{"formula": "TiNbMoAl", "sg": "P4mm, tetragonal", "xc": "PBEsol+DMFT", "max. long-lived d moment (PM state) [μ_B]": 0.102, "max. d-shell μ_inst [μ_B]": 1.746, "quasiparticle mass enhancement 1/Z": 1.105}
{"formula": "MgYCu4", "sg": "F-43m, cubic", "case": "cell parameters taken from MgYCo4", "xc": "PBEsol", "lowest optical-branch frequency at the BZ center (negative for an imaginary mode) [1/cm]": 137.1}
{"formula": "SrMgPtGe2", "sg": "I-4m2, tetragonal", "case": "biaxially strained by +0.75% in the (001) plane", "xc": "LDA", "average DOS within approximately ±0.2 eV of the Fermi level [states/eV per atom]": 0.357}
{"formula": "CdBeSSe", "sg": "Pmn2_1, orthorhombic", "case": "biaxially strained by +2.4% in the (001) plane", "xc": "r2SCAN", "lattice constant a [angstrom]": 3.945, "length of lattice vector b [angstrom]": 7.024, "unit cell dimension c [angstrom]": 6.215, "theoretical density [g/cm3]": 4.483, "mean nearest-neighbour distance [angstrom]": 2.256, "d_min(Be–first shell) [angstrom]": 2.100}